Computed values

[rev-vdW-DF2] reaction Ru(CH2CHCHCH2)(PhEt)* + O* → Ru(cyclo[C(CH2CH2)CHCHCHCHCH])(CH2CHCHCH2)* + OH* on Ru(10-15), PhEt: ethylbenzene (remark: this method missed its lab check; only an estimate, as no saddle converged; further bonds break past the saddle): activation barrier from the separately adsorbed reactants = 1.82 eV